Computed values

ωB97M-V//ωB97X-D3(BJ) run on gas-phase dissociation Si(OEt)⁺ → Si⁺ + OEt (remark: not checked against measurements; a structure keeps a stray imaginary mode) finished: energy change on dissociation at 0 K = 6.51 eV
ωB97M-V//ωB97X-D3(BJ) run on the gas-phase dissociation AlMe2(NH2)⁻ → AlMe(NH2) + CH3⁻ (remark: not checked against measurements; more diffuse functions might bind the anion more; the ion is at best metastable) finished: energy change on dissociation at 0 K = 3.24 eV
ωB97M-V//ωB97X-D3(BJ) run on gas-phase dissociation AsH2(NEt2)⁺ → AsH2⁺ + NEt2 (remark: not checked against measurements; the ion is at best metastable) finished: energy change on dissociation at 0 K = 3.95 eV
ωB97M-V//ωB97X-D3(BJ) run on the gas-phase dissociation TiCl4(NCMe)⁺ → TiCl4 + MeCN⁺, NCMe: acetonitrile (remark: not checked against measurements) finished: energy change on dissociation at 0 K = 2.72 eV
ωB97M-V//ωB97X-D3(BJ) run on gas-phase cleavage of W(CO)2⁺ into W(CO) and CO with charge retention on CO (remark: not checked against measurements; a ground state's spin is unsure) finished: energy change on dissociation at 0 K = 9.14 eV
ωB97M-V//ωB97X-D3(BJ) run on the gas-phase dissociation VO(OiPr)2⁻ → V(OiPr)2 + O⁻ (remark: not checked against measurements) finished: energy change on dissociation at 0 K = 5.67 eV
ωB97M-V//ωB97X-D3(BJ) run on the gas-phase dissociation InBr3(C2H4)⁺ → InBr3 + C2H4⁺ (remark: not checked against measurements) finished: energy change on dissociation at 0 K = 1.20 eV
ωB97M-V//ωB97X-D3(BJ) run on rearranged CrO2Cl2⁺ → CrOCl2 + O⁺ (gas phase) (remark: not checked against measurements; unsure, as CCSD(T) disagrees; the double hybrid and the other functionals disagree) finished: energy change on dissociation at 0 K = 5.95 eV
ωB97M-V//ωB97X-D3(BJ) run on gas-phase dissociation Zn(nPr)⁻ → Zn + nPr⁻ (remark: not checked against measurements) finished: energy change on dissociation at 0 K = 1.35 eV
ωB97M-V//ωB97X-D3(BJ) run on gas-phase reaction PH(NH2)⁻ → P(NH2)⁻ + H (remark: not checked against measurements) finished: energy change on dissociation at 0 K = 3.23 eV
ωB97M-V//ωB97X-D3(BJ) run on the gas-phase dissociation Co(CO)2(NO)(PH3)⁺ → Co(CO)2(PH3) + NO⁺ (remark: not checked against measurements; spin-contaminated) finished: energy change on dissociation at 0 K = 4.00 eV
ωB97M-V//ωB97X-D3(BJ) run on the gas-phase dissociation SnCl3(NMe2)⁻ → SnCl3 + NMe2⁻ (remark: not checked against measurements) finished: energy change on dissociation at 0 K = 4.00 eV
ωB97M-V//ωB97X-D3(BJ) run on the gas-phase dissociation BMeCl⁺ → BMe + Cl⁺ (remark: not checked against measurements) finished: energy change on dissociation at 0 K = 10.45 eV
ωB97M-V//ωB97X-D3(BJ) run on gas-phase dissociation WOCl4(PMe3)⁺ (in loosely held pieces) → WCl4(PMe3)⁺ + O (remark: not checked against measurements) finished: energy change on dissociation at 0 K = 4.33 eV
ωB97M-V//ωB97X-D3(BJ) run on NH2⁻ + ScBr2 fragmentation channel of gas-phase ScBr2(NH2)⁻ (remark: not checked against measurements) finished: energy change on dissociation at 0 K = 4.89 eV
ωB97M-V//ωB97X-D3(BJ) run on Cl⁻ + OsOCl3 dissociation channel of isolated OsOCl4⁻ (remark: not checked against measurements) finished: energy change on dissociation at 0 K = 2.63 eV
ωB97M-V//ωB97X-D3(BJ) run on gas-phase dissociation SiMeBr3⁺ → SiBr3⁺ + CH3 (remark: not checked against measurements) finished: energy change on dissociation at 0 K = 1.42 eV
ωB97M-V//ωB97X-D3(BJ) run on the gas-phase dissociation B(allyl)Me2⁺ → BMe2⁺ + allyl (remark: not checked against measurements) finished: energy change on dissociation at 0 K = 1.05 eV
ωB97M-V//ωB97X-D3(BJ) run on gas-phase dissociation GeMe2(NMe2)⁺ → GeMe2 + NMe2⁺ (remark: not checked against measurements; a structure keeps a stray imaginary mode; a ground state's spin is unsure; the ion is taken intact, though it has a lower isomer) finished: energy change on dissociation at 0 K = 5.08 eV
ωB97M-V//ωB97X-D3(BJ) run on rearranged RhH3⁺ → RhH2 + H⁺ (gas phase) (remark: not checked against measurements) finished: energy change on dissociation at 0 K = 7.87 eV
ωB97M-V//ωB97X-D3(BJ) run on SiH3⁻ + PH fragmentation channel of gas-phase PH(SiH3)⁻ (remark: not checked against measurements) finished: energy change on dissociation at 0 K = 3.29 eV
ωB97M-V//ωB97X-D3(BJ) run on gas-phase dissociation AlMe(NCO)⁻ → AlMe + NCO⁻ (remark: not checked against measurements) finished: energy change on dissociation at 0 K = 1.75 eV
ωB97M-V//ωB97X-D3(BJ) run on gas-phase dissociation Ru(EtCp)Et⁻ → RuEt + EtCp⁻ (remark: not checked against measurements; a species has a lower, rearranged form) finished: energy change on dissociation at 0 K = 3.00 eV
ωB97M-V//ωB97X-D3(BJ) run on gas-phase reaction HfOCl2⁻ → HfOCl⁻ + Cl (remark: not checked against measurements) finished: energy change on dissociation at 0 K = 5.12 eV
ωB97M-V//ωB97X-D3(BJ) run on MgCl(OH)⁺ → Cl⁺ + Mg(OH) in the gas phase (remark: not checked against measurements) finished: energy change on dissociation at 0 K = 7.15 eV
ωB97M-V//ωB97X-D3(BJ) run on the gas-phase dissociation SiFBr2⁺ → SiFBr + Br⁺ (remark: not checked against measurements) finished: energy change on dissociation at 0 K = 5.74 eV
ωB97M-V//ωB97X-D3(BJ) run on OH⁻ + Nb(OH)2 fragmentation channel of gas-phase Nb(OH)3⁻ (remark: not checked against measurements) finished: energy change on dissociation at 0 K = 3.19 eV
ωB97M-V//ωB97X-D3(BJ) run on O⁻ + PBr dissociation channel of isolated POBr⁻ (remark: not checked against measurements) finished: energy change on dissociation at 0 K = 6.54 eV
ωB97M-V//ωB97X-D3(BJ) run on the gas-phase dissociation CF3Br⁺ → CF2Br + F⁺ (remark: not checked against measurements; a structure keeps a stray imaginary mode) finished: energy change on dissociation at 0 K = 11.45 eV
ωB97M-V//ωB97X-D3(BJ) run on gas-phase dissociation SnEt3⁺ → SnEt2⁺ + C2H5 (remark: not checked against measurements) finished: energy change on dissociation at 0 K = 2.79 eV
ωB97M-V//ωB97X-D3(BJ) run on the gas-phase dissociation PtOCl2⁻ → PtOCl⁻ + Cl (remark: not checked against measurements) finished: energy change on dissociation at 0 K = 2.40 eV
ωB97M-V//ωB97X-D3(BJ) run on the gas-phase dissociation GaH3(AsH3)⁺ → GaH3⁺ (as loosely held pieces) + AsH3 (remark: not checked against measurements) finished: energy change on dissociation at 0 K = 1.36 eV